Crystal & Space group & Functional & K0 [GPa] \\
\hline
Ag₂Ba₂F₇ & C2/m & r2SCAN & 48 \\
Hf5Co4Zn & P4/mmm & r2SCAN & 144 \\
Ir₃Li & Imm2 & r2SCAN & 267 \\
Sn₂Na₃ClF₆ & R-3c & r2SCAN & 23 \\